Computed values

[rev-vdW-DF2] elementary step *CH3CH2I → *C2H5 + *I on Ru(0001) in the presence of 1.9 adsorbed MeCp per nm², slab area 1.59 × 10⁻¹⁴ cm² per cell (remark: this method missed its lab check on clean surfaces' barriers; the clean surface's cell may differ in width; further bonds break past the saddle): coverage-induced shift of the transition-state energy from its clean-surface value, both relative to the gas phase = 0.23 eV
[harmonic transition-state theory on r2SCAN+rVV10//rev-vdW-DF2] reaction CHCHCCH* → CHCCH* + CH* on Mo/Si-terminated tetragonal MoSi2(110) (remark: the same calculation in rev-vdW-DF2 missed its lab check on barriers): base-10 logarithm of the forward reaction rate constant in s⁻¹ at 200 °C = -2.0, base-10 logarithm of the forward reaction rate constant in s⁻¹ at 300 °C = 0.7, base-10 logarithm of the forward reaction rate constant in s⁻¹ at 400 °C = 2.7, common logarithm of the rate constant of the back reaction in s⁻¹ per site, at 300 °C and unit coverages = -4.7
[rev-vdW-DF2] H2O on C6H6/Mo(321) at a precoverage of 1.2 C6H6/nm², slab area 1.67 × 10⁻¹⁴ cm² per cell: shortest O–Mo bond length between adsorbate and surface = 2.31 Å, length of the longest O-H bond within the adsorbed species = 1.00 Å
[HSE06 on r2SCAN geometries] cubic BN (F-43m) doped with Sn on 6.25% of the B sites (5.3×10²¹ cm⁻³), neutral dopants arranged periodically, fixed undoped r2SCAN cell, without spin-orbit interaction (remark: this method missed its lab check): calculated doping-induced change in the separation of the host-like conduction and valence band edges = -0.471 eV
[ωB97X-D3(BJ)] reactant adduct in the vapor-phase protolysis step Hf(CH3O)2Cl2 + CH3OH → Hf(CH3O)3Cl + HCl, spin multiplicity 1: separation of the hydrogen and chlorine atoms between which the reaction forms a bond = 2.62 Å, bond order (Mayer) of the H–Cl bond formed on going from reactants to products = 0.03
[r2SCAN molecular dynamics] tungsten diselenide (WSe2), Se recoil, 2H polytype, coordinated by 3 W, 150-atom supercell, T = 0 K, r2SCAN+rVV10 lattice parameters, recoil direction about 3° from [10-10] and 65° from the direction to a bonded neighbor, impact parameter 1.5 Å with the W atom 3.9 Å ahead, single trajectory at a recoil energy of 51.4 eV: PKA displacement magnitude Δr(t = 695.35 fs) = 6.42 Å, PKA displacement magnitude Δr(t = 1040.34 fs) = 6.70 Å
[ωB97M-V//r2SCAN+rVV10] hexafluoroacetylacetone (enol) adsorbed on amorphous Al2O3 with 7.2 F per nm², non-dissociative adsorption, θ = 0.90 nm⁻² (remark: not checked against measurements; one small patch, and a learned potential made the glass; the surface is metastable, as it has a lower form): adsorbate binding energy Eb (more negative = stronger binding) = -1.45 eV
[PBEsol] cubic aluminum (Al) [Fm-3m, #225], kink in the {100}-microfaceted close-packed step (A step) on the (111) surface, from the unreconstructed (9 7 13) vicinal surface, kink spacing 7.1 Å, terrace width 9.5 Å: decrease in kink formation energy upon structural relaxation = 41 meV, number of extra broken bonds per kink relative to the straight step (3.41 Å cutoff) = 1